First-principles data

InGaPSb (Cc) by PBEsol+D3(BJ) (remark: doubtful: it includes the strain energy of another functional's geometry) => ΔE_mix vs. I4̄2d In₂PSb and I4̄2d Ga₂PSb 3.950 meV/atom